Simulation summary

V5Co8 (R-3m), (10-11) surface, 7.8 Å film by GGA-PBEsol (remark: doubtful) -> mean nearest-neighbour distance 2.326 angstrom, slab thickness d between the centres of the outermost atoms 7.196 angstrom, minimum atomic pair distance r_min 2.239 angstrom
Zr6GeBi2 (P-62m), (10-10) surface, 13.2 Å film by r²SCAN -> mean nearest-neighbour distance 2.848 angstrom, slab thickness d between the centres of the outermost atoms 11.32 angstrom, minimum atomic pair distance r_min 2.718 angstrom
VSn2 (I4/mcm), (101) surface, 10.3 Å film by r²SCAN -> mean nearest-neighbour distance 2.671 angstrom, slab thickness d between the centres of the outermost atoms 9.068 angstrom, minimum atomic pair distance r_min 2.465 angstrom
FeCo3 (I4/mmm), (100) surface, 3.5 Å film by GGA-PBEsol -> mean nearest-neighbour distance 2.347 angstrom, slab thickness d between the centres of the outermost atoms 2.073 angstrom, minimum atomic pair distance r_min 2.324 angstrom
MoRh2Zn (P4/mmm), (110) surface, 5.9 Å film by r²SCAN -> mean nearest-neighbour distance 2.625 angstrom, slab thickness d between the centres of the outermost atoms 4.329 angstrom, minimum atomic pair distance r_min 2.586 angstrom
TaN (I4_1md), (110) surface, 5.1 Å film by HSE -> mean nearest-neighbour distance 2.100 angstrom, slab thickness d between the centres of the outermost atoms 4.055 angstrom, minimum atomic pair distance r_min 2.070 angstrom
ScHfNi, slab cut parallel to the (001) plane, about 8 Å thick (on the ordered crystal's own axes), with Ti for the outermost Sc by GGA-PBEsol -> mean nearest-neighbour distance 2.429 angstrom, thickness excluding van der Waals radii 5.833 angstrom, shortest interatomic distance between a substituted site and the remainder of the film 2.353 angstrom
TaB2 (I4_1/amd), (100) surface, 7.9 Å film by r²SCAN -> mean nearest-neighbour distance 1.974 angstrom, slab thickness d between the centres of the outermost atoms 6.449 angstrom, minimum atomic pair distance r_min 1.756 angstrom
Hf2Sn, (001) film, about 14 Å thick, with Nb for the outermost Hf by GGA-PBEsol -> mean nearest-neighbour distance 2.878 angstrom, thickness excluding van der Waals radii 12.12 angstrom, shortest interatomic distance between a substituted site and the remainder of the film 2.793 angstrom
HfNiGe (P6_3mc), (11-20) surface, 8.1 Å film by r²SCAN -> mean nearest-neighbour distance 2.438 angstrom, slab thickness d between the centres of the outermost atoms 6.334 angstrom, minimum atomic pair distance r_min 2.395 angstrom
ZrNbMn2 (Fm-3m), (110) surface, 4.4 Å film by r²SCAN -> mean nearest-neighbour distance 2.592 angstrom, slab thickness d between the centres of the outermost atoms 3.031 angstrom, minimum atomic pair distance r_min 2.531 angstrom
Ca4IrZn (C2/c), (001) surface, 8.2 Å film by GGA-PBEsol -> mean nearest-neighbour distance 2.828 angstrom, slab thickness d between the centres of the outermost atoms 7.600 angstrom, minimum atomic pair distance r_min 2.661 angstrom
HfSnS2 (R-3m), (11-20) surface, 13.9 Å film by r²SCAN -> mean nearest-neighbour distance 2.592 angstrom, slab thickness d between the centres of the outermost atoms 12.76 angstrom, minimum atomic pair distance r_min 2.401 angstrom
ZrSnSe4 (P2_1/m), 2D sheet, 2 layers by HSE06+D3 -> mean nearest-neighbour distance 2.664 angstrom, thickness excluding van der Waals radii 9.717 angstrom, average spacing between neighboring layers 6.411 angstrom
TaSn (P213), (001) surface, 10.8 Å film by r²SCAN -> mean nearest-neighbour distance 2.758 angstrom, slab thickness d between the centres of the outermost atoms 9.520 angstrom, minimum atomic pair distance r_min 2.686 angstrom
TiTaO4, slab cut parallel to the (010) plane, about 11 Å thick (on the ordered crystal's own axes), with Se for the outermost O by GGA-PBEsol -> mean nearest-neighbour distance 2.001 angstrom, thickness excluding van der Waals radii 11.72 angstrom, shortest interatomic distance between a substituted site and the remainder of the film 2.368 angstrom
InGeTe2 (R-3m), (11-20) surface, 4.3 Å film by r²SCAN -> mean nearest-neighbour distance 2.790 angstrom, slab thickness d between the centres of the outermost atoms 2.523 angstrom, minimum atomic pair distance r_min 2.725 angstrom
MgAgSn (I4/mmm), (110) surface, 4.5 Å film by r²SCAN -> mean nearest-neighbour distance 2.901 angstrom, slab thickness d between the centres of the outermost atoms 2.463 angstrom, minimum atomic pair distance r_min 2.796 angstrom
L21 YAu2In, (110) surface, 9.7 Å film by r²SCAN -> mean nearest-neighbour distance 2.982 angstrom, slab thickness d between the centres of the outermost atoms 7.418 angstrom, minimum atomic pair distance r_min 2.968 angstrom
V2Al3, (100) film, about 9 Å thick ({310} on the underlying cubic axes), with Sn for the outermost Al by GGA-PBEsol -> mean nearest-neighbour distance 2.542 angstrom, thickness excluding van der Waals radii 8.026 angstrom, shortest interatomic distance between a substituted site and the remainder of the film 2.663 angstrom
Pd2Cu (I4/mmm), (110) surface, 9.6 Å film by r²SCAN -> mean nearest-neighbour distance 2.584 angstrom, slab thickness d between the centres of the outermost atoms 7.711 angstrom, minimum atomic pair distance r_min 2.556 angstrom
Pd5Au2Te (I4/mmm), (100) surface, 4.1 Å film by r²SCAN -> mean nearest-neighbour distance 2.702 angstrom, slab thickness d between the centres of the outermost atoms 2.077 angstrom, minimum atomic pair distance r_min 2.617 angstrom
MoPt2Cu (P4/mmm), (110) surface, 5.8 Å film by r²SCAN -> mean nearest-neighbour distance 2.666 angstrom, slab thickness d between the centres of the outermost atoms 3.934 angstrom, minimum atomic pair distance r_min 2.631 angstrom
Au6Ag5Ge (C2/m), (010) surface, 8.6 Å film by r²SCAN -> mean nearest-neighbour distance 2.751 angstrom, slab thickness d between the centres of the outermost atoms 7.256 angstrom, minimum atomic pair distance r_min 2.635 angstrom
HfTiB4 (I-4m2), (100) surface, 6.4 Å film by r²SCAN -> mean nearest-neighbour distance 1.949 angstrom, slab thickness d between the centres of the outermost atoms 5.012 angstrom, minimum atomic pair distance r_min 1.697 angstrom
CaY3Zr2N6 (C2/m), (100) surface, 7.1 Å film by r²SCAN -> mean nearest-neighbour distance 2.285 angstrom, slab thickness d between the centres of the outermost atoms 4.827 angstrom, minimum atomic pair distance r_min 2.108 angstrom
Ni3Cu2Ga (P-3m1), (11-20) surface, 7.9 Å film by r²SCAN -> mean nearest-neighbour distance 2.405 angstrom, slab thickness d between the centres of the outermost atoms 6.256 angstrom, minimum atomic pair distance r_min 2.393 angstrom
TaW6 (I4/mmm), (101) surface, 9.4 Å film by r²SCAN -> mean nearest-neighbour distance 2.650 angstrom, slab thickness d between the centres of the outermost atoms 8.644 angstrom, minimum atomic pair distance r_min 2.584 angstrom
Mg2GeSe4 (I-42m), (101) surface, 10.5 Å film by HSE -> mean nearest-neighbour distance 2.400 angstrom, slab thickness d between the centres of the outermost atoms 9.264 angstrom, minimum atomic pair distance r_min 2.284 angstrom
VFe4AlSi2 (R-3m), (11-20) surface, 9.8 Å film by r²SCAN -> mean nearest-neighbour distance 2.360 angstrom, slab thickness d between the centres of the outermost atoms 8.131 angstrom, minimum atomic pair distance r_min 2.307 angstrom
Ta6V7 (R-3m), (10-11) surface, 4.3 Å film by r²SCAN -> mean nearest-neighbour distance 2.474 angstrom, slab thickness d between the centres of the outermost atoms 2.956 angstrom, minimum atomic pair distance r_min 2.296 angstrom
ZrNiGe (P6_3mc), (10-10) surface, 10.6 Å film by r²SCAN -> mean nearest-neighbour distance 2.485 angstrom, slab thickness d between the centres of the outermost atoms 9.396 angstrom, minimum atomic pair distance r_min 2.402 angstrom